Calculated properties

ordered Si0.5Sn0.5 [P3m1, trigonal], -2.25% equibiaxial strain in (0001)
functional: GLLB-SC
calculated smallest direct gap: 1.095 eV

In2Cu2O2SSe [P4mm, tetragonal]
functional: rev-vdW-DF2
density of states within about 0.2 eV of the Fermi level: 0.282 states/eV per atom